SnCd₃SeTe₃ [No. 38] (under +4.5% shear between [100] and [010]) was studied in HSE06, where its calculated minimum vertical band gap equals 1.390 eV, its total energy per atom referenced to zero strain equals 2.267 meV per atom and its τ equals 0.485 GPa.
Within LDA, C20H10N4O2 [P-1] (at 4 GPa) is found to have a calculated minimum vertical band gap of 1.020 eV.
Ge₂Bi₂Te₅ [No. 8] was studied in HSE06, where its calculated minimum vertical band gap equals 0.597 eV.
ZnAsP [No. 24] was studied in r2SCAN, where its calculated minimum vertical band gap equals 1.819 eV.
C₁₀H₈Br₂Cl₂N₂Pd [No. 2] (P = 1 GPa) was studied in LDA, where its calculated minimum vertical band gap equals 2.414 eV.
CdPb₃S₃Se [No. 160] was studied in HSE06, where its calculated minimum vertical band gap equals 1.136 eV.
KVN₂ [No. 227] was studied in HSE03, where its calculated minimum vertical band gap equals 1.126 eV.
Within PBEsol, Na₃AuTe₂ [No. 214] (+1.2% axial strain in the [111] direction) is found to have a calculated minimum vertical band gap of 2.087 eV.